Calculated properties

[DFT-r2SCAN] W3MoS2Se6 (Pm): computed bandgap = 0.94 eV
[DFT (LDA)] intermetallic MnFePtNi (Cmmm), external pressure of 1.5 GPa (remark: doubtful): magnetic moment per atom = 0.81 Bohr magnetons per atom
[DFT-HSE06] manganese selenide MnSe (I-4m2): computed bandgap = 2.70 eV [experimental value: MnSe (NaCl type, Fm-3m): band gap = 2.5 eV]
[DFT-PBEsol] Ga8P3As5 (P2): cell volume per atom = 21.6 A^3/atom